Q: What does one-shot HSE06 on r2SCAN+rVV10 orbitals and geometries give for a free-standing (110) film of 6 cation layers cut from tetragonal (P42/nmc) HfO2 (indexed on a 3.6 × 3.6 × 5.2 Å cell, with 1 HCl taken up on each face per 26 Å² cell) (remark: not checked against measurements)?
A: The bulk energy of the parent phase with respect to monoclinic P21/c bulk is 155.5 meV per cation.

Q: What does r2SCAN on r2SCAN+rVV10 geometries give for a slab model of the tetragonal ZrO$_2$ (110) surface (P42/nmc, free-standing, 6 cation layers) (indexed on a 3.6 × 3.6 × 5.2 Å cell, bare) (remark: not checked against measurements)?
A: The bulk energy of the parent phase with respect to monoclinic P21/c bulk is 79.8 meV per cation.

Q: What does r2SCAN+rVV10 give for a free-standing (210) film of 3 cation layers cut from antipolar orthorhombic (Pbca) Hf0.5Zr0.5O2 (indexed on a 10.0 × 5.2 × 5.1 Å cell, Hf and Zr in alternate planes, bare) (remark: not checked against measurements)?
A: The bulk energy of the parent phase with respect to monoclinic P21/c bulk is 22.0 meV per cation.